Calculated properties

| Formula | Symmetry | Case | Functional | Remark | Defect formation energy [eV] |
|---|---|---|---|---|---|
| trigonal gallium aluminum phosphide Ga5AlP6 | P3m1 | neutral V(P) defect (site 5 of 6), 48-atom cell, from the pure elements | MACE-MPA-0+D3(BJ) (machine-learned potential) | - | 2.8 |
| CdZnO2 | R3m | neutral O vacancy (next to 1 Cd and 3 Zn), 28-atom cell, from the pure elements | MACE-MPA-0 (machine-learned potential) | - | 3.5 |
| trigonal WMoSeTe3 | P3m1 | neutral Li(i) defect, 24-atom cell, from the pure elements | GGA-PBE | doubtful: it includes the strain energy of another functional's geometry | -0.1 |
| Na2CdSiO4 | C2221 | neutral He interstitial, 32-atom cell, from the pure elements | r²SCAN | - | 0.5 |
| nitratine (NaNO3) | R-3c | neutral N vacancy, 40-atom cell, from the pure elements | GGA-PBEsol | - | 3.0 |
| monoclinic gallium aluminum phosphide GaAl6P7 | Cm | neutral V(P) defect (site 6 of 7), 42-atom cell, from the pure elements | r²SCAN | - | 4.5 |
| wurtzite SnC | P63mc | neutral O(i) defect, 36-atom cell, Sn-rich | PBE+D3(BJ) | doubtful: it includes the strain energy of another functional's geometry | 0.2 |
| monoclinic In6Ga2PAs7 | Pm | neutral As(In) defect (site 4 of 6), 32-atom cell, from the pure elements | r²SCAN+D3(BJ)-ATM | doubtful: it includes the strain energy of another functional's geometry | 2.2 |
| orthorhombic tungsten molybdenum selenide W3MoSe8 | Pmm2 | neutral V(Se) defect (site 2 of 4), 24-atom cell, from the pure elements | rev-vdW-DF2 | - | 3.1 |
| nickel gallium sulfide NiGa2S4 | - | neutral V(S) defect (3-fold site) in a sheet, 28-atom cell, from the pure elements | GGA-PBEsol | doubtful | 2.2 |
| TiMoTe4 | P-6m2 | neutral Mo vacancy, 24-atom cell, from the pure elements | GGA-PBE | doubtful: it includes the strain energy of another functional's geometry | 2.8 |
| MgZnO2 | R-3m | neutral F interstitial, 28-atom cell, from the pure elements | r²SCAN+D4 | doubtful: it includes the strain energy of another functional's geometry | 1.6 |
| hexagonal vanadium tungsten sulfide VWS4 | P-6m2 | neutral S(W) defect, 24-atom cell, from the pure elements | PET-OMat-S (machine-learned potential) | doubtful: it includes the strain energy of another functional's geometry | 6.0 |
| CoPdTe4 | P2/m | neutral Pd vacancy, 24-atom cell, from the pure elements | MACE-MPA-0 (machine-learned potential) | - | 1.4 |
| rhombohedral lead cadmium telluride PbCdTe2 | R-3m | neutral V(Pb) defect, 28-atom cell, from the pure elements | AM05 | doubtful: it includes the strain energy of another functional's geometry | 1.3 |
| trigonal CdHgSeTe | P3m1 | neutral V(Se) defect, 36-atom cell, from the pure elements | GGA-PBEsol | - | 1.9 |
| Ca2AuAs | Immm | neutral As vacancy, under -3% of biaxial strain in the (110) plane (on the ordered crystal's own axes), 32-atom cell, from the pure elements | GGA-PBEsol | - | 2.4 |
| trigonal cadmium zinc oxide CdZn5O6 | P3m1 | neutral V(O) defect (site 6 of 6), 36-atom cell, from the pure elements | r²SCAN | - | 4.2 |
| trigonal hafnium tantalum niobium carbide HfTaNbC3 | P3m1 | neutral V(C) defect (next to 3 Hf and 3 Ta), 24-atom cell, from the pure elements | GGA-PBEsol | - | 1.2 |
| sulvanite Cu3NbS4 | P-43m | neutral Nb(Cu) defect, 32-atom cell, from the pure elements | GGA-PBEsol | - | 1.3 |
| hexagonal Be10HfZr intermetallic | P6/mmm | neutral V(Be) defect (site 3 of 3), 36-atom cell, from the pure elements | GGA-PBE | - | 2.5 |
| α-YAl3 | - | neutral V(Al) defect, 24-atom cell, Y-rich | LAK | doubtful: it includes the strain energy of another functional's geometry | 1.1 |
| tetragonal indium aluminum nitride In7AlN8 | P-42m | neutral Al(i) defect, 32-atom cell, from the pure elements | PET-OMat-S+D3(BJ) (machine-learned potential) | - | 2.4 |
| trigonal cadmium zinc telluride CdZn3Te4 | P3m1 | neutral Cd(i) defect, 32-atom cell, from the pure elements | PET-OMat-S (machine-learned potential) | - | 1.6 |
| monoclinic W2Mo2SeTe7 | Pm | neutral V(W) defect (next to 2 Se, 4 Te and 2 W), 24-atom cell, from the pure elements | r²SCAN | doubtful: it includes the strain energy of another functional's geometry | 2.2 |
| trigonal copper gallium aluminum oxide Cu2GaAlO4 | P-3m1 | neutral V(Ga) defect, 32-atom cell, from the pure elements | RPBE | doubtful: it includes the strain energy of another functional's geometry | 6.3 |
| trigonal Al2AsBi | P3m1 | neutral As(i) defect, 36-atom cell, from the pure elements | GGA-PBE | - | 1.3 |
| Al4TeSe2S | P3m1 | neutral S vacancy, 32-atom cell, from the pure elements | PBE+D3 | doubtful: it includes the strain energy of another functional's geometry | 4.0 |
| NbMoSe4 | P-6m2 | neutral Se-on-Nb antisite, 24-atom cell, from the pure elements | PBE+D3(BJ) | - | 3.9 |
| trigonal Zn6S5Se | P3m1 | neutral V(S) defect (site 4 of 5), 36-atom cell, from the pure elements | PET-OMat-S (machine-learned potential) | - | 3.7 |
| B1 TaC | - | neutral V(C) defect, 32-atom cell, Ta-rich | r²SCAN | - | -0.6 |
| trigonal WMoS2Se2 | P3m1 | neutral V(W) defect (next to 6 Se), 36-atom cell, from the pure elements | PBE+D3(BJ) | - | 4.9 |